Relaxed structures from a DFT study of Se on P's site in GaP (F-43m)

They can include metastable forms, forms that only their symmetry keeps from distorting, and reference structures, such as a clean host or a free molecule. Many lattices were held, and may come from another functional. Learned potentials proposed many of the starting structures, and made any amorphous part.

A supercell with the defect (108 Ga, 107 P and 1 Se atoms, charge +1), relaxed in r2SCAN:
216
Lattice="0 0 16.3558 0 16.3559 0 -16.3559 0 0" pbc="T T T"
Ga -5.449 0.002 0.001
Ga -0.014 0.014 0.006
Ga -13.633 2.732 0.003
Ga -8.175 2.728 0.001
Ga -2.729 2.728 0.002
Ga -10.9 5.446 0.003
Ga -5.449 5.449 0.002
Ga -0.002 5.449 0.001
Ga -13.628 8.159 -0.001
Ga -8.163 8.163 0.007
Ga -2.728 8.175 0.001
Ga -5.446 10.9 0.003
Ga -8.159 13.628 -0.001
Ga -2.732 13.633 0.003
Ga -10.81 10.81 0.094
Ga -13.724 13.724 0.094
P -14.994 1.366 1.364
P -9.539 1.365 1.365
P -4.089 1.364 1.364
P -12.267 4.089 1.365
P -6.814 4.089 1.364
P -1.364 4.089 1.364
P -14.995 6.812 1.365
P -9.539 6.812 1.364
P -4.089 6.814 1.364
P -12.279 9.526 1.378
P -6.812 9.539 1.364
P -1.365 9.539 1.365
P -15.008 12.254 1.378
P -9.526 12.279 1.378
P -4.089 12.267 1.365
P -12.254 15.008 1.378
P -6.812 14.995 1.365
P -1.366 14.994 1.364
Ga -13.637 0.014 2.74
Ga -8.176 0.001 2.728
Ga -2.728 0.003 2.729
Ga -10.903 2.728 2.728
Ga -5.451 2.726 2.728
Ga -0.003 2.728 2.729
Ga -13.63 5.449 2.728
Ga -8.174 5.449 2.73
Ga -2.726 5.451 2.728
Ga -10.897 8.163 2.741
Ga -5.449 8.174 2.73
Ga -0.001 8.176 2.728
Ga -13.628 10.905 2.745
Ga -8.163 10.897 2.74
Ga -2.728 10.903 2.729
Ga -10.905 13.628 2.745
Ga -5.449 13.63 2.728
Ga -0.014 13.637 2.74
P -12.265 1.367 4.093
P -6.815 1.363 4.089
P -1.364 1.364 4.09
P -14.994 4.089 4.09
P -9.54 4.088 4.09
P -4.089 4.089 4.089
P -12.269 6.811 4.093
P -6.814 6.814 4.09
P -1.363 6.815 4.089
P -14.995 9.539 4.091
P -9.539 9.539 4.092
P -4.089 9.54 4.09
P -12.267 12.267 4.098
P -6.811 12.269 4.093
P -1.367 12.265 4.093
P -14.994 14.994 4.091
P -9.539 14.994 4.091
P -4.089 14.994 4.09
Ga -10.903 0.002 5.455
Ga -5.451 0.002 5.452
Ga -0.003 0.003 5.454
Ga -13.632 2.729 5.454
Ga -8.176 2.726 5.453
Ga -2.727 2.727 5.453
Ga -10.902 5.449 5.455
Ga -5.451 5.451 5.453
Ga -0.002 5.451 5.452
Ga -13.63 8.175 5.455
Ga -8.174 8.174 5.455
Ga -2.726 8.176 5.453
Ga -10.9 10.9 5.458
Ga -5.449 10.902 5.455
Ga -0.002 10.903 5.455
Ga -13.633 13.633 5.457
Ga -8.175 13.63 5.455
Ga -2.729 13.632 5.454
P -14.994 1.364 6.815
P -9.54 1.364 6.815
P -4.089 1.363 6.815
P -12.267 4.089 6.815
P -6.815 4.089 6.815
P -1.364 4.089 6.815
P -14.994 6.814 6.815
P -9.54 6.814 6.815
P -4.089 6.814 6.815
P -12.267 9.539 6.815
P -6.814 9.54 6.815
P -1.364 9.54 6.815
P -14.994 12.267 6.815
P -9.539 12.267 6.815
P -4.089 12.267 6.815
P -12.267 14.994 6.815
P -6.814 14.994 6.815
P -1.364 14.994 6.815
Ga -13.631 0.003 8.175
Ga -8.175 0.003 8.175
Ga -2.727 0.002 8.177
Ga -10.902 2.728 8.175
Ga -5.451 2.727 8.177
Ga -0.002 2.727 8.177
Ga -13.632 5.449 8.175
Ga -8.176 5.451 8.178
Ga -2.727 5.451 8.177
Ga -10.903 8.175 8.175
Ga -5.451 8.176 8.178
Ga -0.003 8.175 8.175
Ga -13.633 10.901 8.172
Ga -8.175 10.903 8.175
Ga -2.728 10.902 8.175
Ga -10.901 13.633 8.172
Ga -5.449 13.632 8.175
Ga -0.003 13.631 8.175
P -12.269 1.367 9.536
P -6.814 1.364 9.54
P -1.363 1.363 9.54
P -14.994 4.089 9.54
P -9.54 4.089 9.54
P -4.089 4.089 9.54
P -12.265 6.811 9.537
P -6.815 6.815 9.541
P -1.364 6.814 9.54
P -14.994 9.54 9.538
P -9.539 9.539 9.539
P -4.089 9.54 9.54
P -12.267 12.267 9.532
P -6.811 12.265 9.537
P -1.367 12.269 9.536
P -14.995 14.995 9.538
P -9.54 14.994 9.538
P -4.089 14.994 9.54
Ga -10.897 0.014 10.89
Ga -5.45 0.003 10.901
Ga -0.002 0.002 10.902
Ga -13.631 2.729 10.901
Ga -8.175 2.728 10.901
Ga -2.727 2.727 10.902
Ga -10.903 5.449 10.902
Ga -0.003 5.45 10.901
Ga -5.451 5.451 10.902
Ga -13.637 8.164 10.89
Ga -8.176 8.176 10.902
Ga -2.728 8.175 10.901
Ga -10.905 10.905 10.885
Ga -5.449 10.903 10.902
Ga -0.014 10.897 10.89
Ga -13.629 13.629 10.884
Ga -8.164 13.636 10.89
Ga -2.729 13.631 10.901
P -14.995 1.366 12.264
P -9.54 1.366 12.266
P -4.089 1.364 12.266
P -12.267 4.089 12.265
P -6.814 4.089 12.266
P -1.364 4.089 12.266
P -14.994 6.812 12.266
P -9.539 6.813 12.265
P -4.089 6.814 12.266
P -12.253 9.526 12.252
P -6.813 9.539 12.265
P -1.366 9.54 12.266
P -15.008 12.281 12.252
P -9.526 12.253 12.252
P -4.089 12.267 12.265
P -12.281 15.008 12.251
P -6.812 14.994 12.266
P -1.366 14.995 12.264
Ga -13.724 10.81 13.536
Ga -10.81 13.724 13.535
Ga -13.629 0.019 13.631
Ga -8.164 0.014 13.623
Ga -2.729 0.003 13.629
Ga -10.901 2.732 13.626
Ga -5.449 2.729 13.628
Ga -0.003 2.729 13.629
Ga -13.633 5.446 13.627
Ga -8.175 5.449 13.629
Ga -2.729 5.449 13.628
Ga -10.905 8.159 13.632
Ga -5.449 8.175 13.629
Ga -0.014 8.164 13.623
Ga -8.159 10.905 13.632
Ga -2.732 10.901 13.626
Ga -5.446 13.633 13.626
Ga -0.02 13.629 13.631
P -12.267 1.372 14.993
P -6.811 1.367 14.995
P -1.367 1.367 14.99
P -14.994 4.089 14.993
P -9.539 4.089 14.993
P -4.089 4.089 14.993
P -12.267 6.805 14.993
P -6.811 6.811 14.991
P -1.367 6.811 14.995
P -15.008 9.526 15.006
P -9.526 9.526 14.98
P -4.089 9.539 14.993
Se -12.266 12.266 14.994
P -6.805 12.267 14.993
P -1.372 12.267 14.993
P -15.008 15.008 14.979
P -9.526 15.008 15.006
P -4.089 14.994 14.993
Ga -10.905 0.019 16.354
Ga -0.019 10.905 16.354
